First-principles data

1. trigonal Ge$_2$SeSnTe$_2$ in P3m1, Ge$_\text{Se}$[0], pure-element reservoirs, 24-atom supercell: AM05+SOC (remark: doubtful: it includes the strain energy of another functional's geometry) formation enthalpy 1.54 eV
2. cubic Br$_3$Cu$_4$I in P$\bar{4}$3m, V$_\text{Br}$[0], pure-element reservoirs, 32-atom supercell: PBEsol (remark: doubtful) formation enthalpy 2.04 eV
3. trigonal Al$_2$AsP in P3m1, V$_\text{As}$[0], pure-element reservoirs, 36-atom supercell: revPBE+D3 (remark: doubtful: it includes the strain energy of another functional's geometry) formation enthalpy 4.29 eV
4. tetragonal Ca$_3$Cl$_2$Cu$_2$O$_4$ in I4/mmm, V$_\text{O}$[0], pure-element reservoirs, 44-atom supercell: r2SCAN formation enthalpy 2.96 eV
5. rhombohedral Co$_3$IrSi$_4$ in R3, Si$_\text{Co}$[0], pure-element reservoirs, 32-atom supercell: PET-OMat-S (machine-learned potential) formation enthalpy 3.61 eV
6. orthorhombic Nb$_2$O$_8$TaV in Cmm2, v$_\text{O}$[0] (site 2 of 4), pure-element reservoirs, 24-atom supercell: PBEsol formation enthalpy 5.95 eV
7. Te-I, O$_\text{i}$[0], pure-element reservoirs, 27-atom supercell: MACE-MPA-0+D3(BJ) (machine-learned potential) (remark: doubtful: it relaxed to a cell whose proportions differ from the given one's by over 8%) formation enthalpy -0.51 eV
8. rutile F$_2$Zn, F$_\text{i}$[0], supercell of 24 atoms, under zinc-rich conditions: SevenNet-l3i5 (machine-learned potential) formation enthalpy 4.77 eV
9. rhombohedral Li$_2$MgMn$_3$O$_8$ in R$\bar{3}$m, F$_\text{i}$[0], pure-element reservoirs, 28-atom supercell: PBE formation enthalpy 0.52 eV
10. Ga3AlAs4 in Cm, neutral Ga-on-Al antisite, 32-atom cell, from the pure elements: PBE (remark: doubtful) formation enthalpy 0.28 eV
11. hexagonal PW in P$\bar{6}$m2, V$_\text{P}$[0], supercell of 36 atoms, under tungsten-rich conditions: PBEsol formation enthalpy 1.91 eV
12. rhombohedral As$_2$CdSn in R$\bar{3}$m, Cd$_\text{i}$[0], pure-element reservoirs, 28-atom supercell: PBEsol formation enthalpy 1.00 eV
13. WC-type NbN in P-6m2, neutral N vacancy, 54-atom cell, Nb-rich: r2SCAN formation enthalpy 2.06 eV
14. rhombohedral CNTaTi in R3m, N$_\text{C}$[0], pure-element reservoirs, 28-atom supercell: r2SCAN+SOC (remark: doubtful: it includes the strain energy of another functional's geometry) formation enthalpy -1.04 eV
15. monoclinic B$_2$Li$_4$Pd$_3$Pt$_3$ in P2$_1$, V$_\text{B}$[0] (site 1 of 2), pure-element reservoirs, 24-atom supercell: PET-OMAD-S (machine-learned potential) formation enthalpy 1.10 eV
16. trigonal AgAsCa in P31m, V$_\text{Ca}$[0], pure-element reservoirs, 27-atom supercell: PET-OMat-S (machine-learned potential) formation enthalpy 3.28 eV
17. AlN, N$_\text{Al}$[0] in a sheet, supercell of 32 atoms, under aluminum-rich conditions: SevenNet-0 (machine-learned potential) formation enthalpy 9.23 eV
18. SnSi3O8 in Immm, neutral Si vacancy (site 1 of 2), 48-atom cell, from the pure elements: r2SCAN formation enthalpy 13.76 eV
19. monoclinic S$_4$Se$_2$W$_3$ in Cm, W$_\text{Se}$[0] (site 2 of 2), pure-element reservoirs, 27-atom supercell: rev-vdW-DF2 formation enthalpy 5.68 eV
20. trigonal GaSSeTl in P3m1, V$_\text{Se}$[0] (next to 3 Tl), pure-element reservoirs, 32-atom supercell: PBE+D3(BJ) formation enthalpy 0.90 eV
21. tetragonal As$_3$RbZn$_4$ in P4/mmm, V$_\text{Rb}$[0], pure-element reservoirs, 32-atom supercell: PBEsol+D3(BJ) (remark: doubtful: it includes the strain energy of another functional's geometry) formation enthalpy 3.03 eV
22. CuPt-ordered AsGa$_2$P in R3m, As$_\text{P}$[0], pure-element reservoirs, 28-atom supercell: SevenNet-0 (machine-learned potential) formation enthalpy 0.16 eV
23. MgZnSSe in P3m1, neutral Se vacancy (next to 1 Mg and 3 Zn), 48-atom cell, from the pure elements: RPBE+D3 (remark: doubtful: it includes the strain energy of another functional's geometry) formation enthalpy 3.73 eV
24. ZrWN2 in P-6m2, neutral Zr vacancy, 32-atom cell, from the pure elements: BLYP (remark: doubtful: it includes the strain energy of another functional's geometry) formation enthalpy 0.97 eV